First-principles data

Calculations on TaNb2Sb [Ama2] with r2SCAN yield a volume of 18 Å³/atom. With HSE06@PBE, we obtain for Al2O3 (0001) [P3121] (5.5 Å slab) a calculated smallest direct gap of 5.339 eV. Measurements on bulk Al2O3 (sapphire, R-3c) find a band gap of 9.0 eV (300 K).